Calculated properties

Formula; Case; Method; Remark; Monolayer thickness (from the uncoated surface's top atom to the molecules', not counting H) [Å]
HfO2(-111) (monoclinic, clean surface); ordered monolayer of the phosphonic acid C8H19O3P (R-PO(OH)2 → RPO3H* + H*, R = octyl, H* on a surface anion), 4.58 molecules per nm², 2 per cell; rev-vdW-DF2; "this kind of calculation missed its lab check; a proton has passed between the heads, so the equation gives their average form"; 12.2
bare Cu(100); ordered monolayer of the amine C4H11N (R-NH2 → RNH2*, R = butyl), 4.51 molecules per nm², 2 per cell; rev-vdW-DF2; "this kind of calculation missed its lab check; not every molecule is bonded to the surface"; 6.5
clean (0001) facet of α-phase Al2O3; ordered monolayer of the phosphonic acid C8H19O3P (R-PO(OH)2 → RPO3H* + H*, R = octyl, H* on a surface anion), 2.56 molecules per nm², 1 per cell; rev-vdW-DF2; "this kind of calculation missed its lab check; protons moved, so the layer isn't quite the equation's product; includes a rearrangement of the surface"; 8.8
clean molybdenum (110) surface; ordered monolayer of the carboxylic acid C12H24O2 (R-COOH → RCOO* + ½ H2, R = undecyl), 4.09 molecules per nm², 2 per cell; rev-vdW-DF2; "this kind of calculation missed its lab check; a carboxylate has bent over, and binds through its carbon too"; 12.0
clean cobalt (0001) surface; ordered monolayer of the amine C6H7N (R-NH2 → RNH2*, R = phenyl), 3.81 molecules per nm², 2 per cell; rev-vdW-DF2; this kind of calculation missed its lab check; 5.4
clean anatase TiO2(101) surface; ordered monolayer of the alcohol C4H10O (R-OH → RO* + H*, R = butyl, H* on a surface anion), 3.45 molecules per nm², 2 per cell; rev-vdW-DF2; "this kind of calculation missed its lab check; protons moved, so the layer isn't quite the equation's product"; 4.0
clean tungsten (110) surface; ordered monolayer of the carboxylic acid C12H24O2 (R-COOH → RCOO* + ½ H2, R = undecyl), 3.54 molecules per nm², 1 per cell; rev-vdW-DF2; "this kind of calculation missed its lab check; a carboxylate has bent over, and binds through its carbon too"; 10.9
bare monoclinic ZrO2(-111); ordered monolayer of the sulfonic acid C8H18O3S (R-SO3H → RSO3* + H*, R = octyl, H* on a surface anion), 2.25 molecules per nm², 1 per cell; rev-vdW-DF2; this kind of calculation missed its lab check; 6.0
clean ruthenium (0001) surface; ordered monolayer of the thiol C12H10S (R-SH → RS* + ½ H2, R = biphenyl-4-yl), 4.54 molecules per nm², 2 per cell; rev-vdW-DF2; this kind of calculation missed its lab check; 10.5